Computed values

LuAg6O8Cl (Fm-3m); r2SCAN meta-GGA; chlorine 3p occupation number per atom: 5.7; barycentre of the filled part of the Cl 3p band referenced to the Fermi energy: -1.81 eV; oxygen 2p occupation number per atom: 4.9; barycentre of the filled part of the O 2p band referenced to the Fermi energy: -4.06 eV
trigonal NiSnTeO6 (P-31c); r2SCAN+U; density of states effective mass for electrons: 0.27 m_0; effective conduction band density of states (300 K): 3.5e+18 per cm³; ΔE to next CB (same spin): 2.49 eV; hole mass: 4.6 m_0; hole density-of-states effective mass: 8.0 m_0; effective density of states at the valence band edge at 300 K: 5.7e+20 per cm³
monoclinic Na2TlInS4 (P2/m); r2SCAN meta-GGA; atomic volume: 21.6 Å³/atom
Ba3Rh3Sn (Cmcm); r2SCAN meta-GGA; interband part of Im ε(ω) at a photon energy of 3 eV: 12; interband part of Im ε(ω) at a photon energy of 5 eV: 3.8
ZrMn6Ge6 (P6/mmm); r2SCAN meta-GGA; d ln M/d ln V: 1.08; hydrostatic bulk modulus: 143 GPa
orthorhombic YMg2ZnSn2 (Pmc21); r2SCAN meta-GGA; atomic volume: 23.4 Å³/atom
C18H26CuN4O4 (P-1); r2SCAN+rVV10; hole effective mass at 2° from the b axis: 9.9 m_0
cubic Fe5Co24 (I-43m); r2SCAN meta-GGA; atomic volume: 11.0 Å³/atom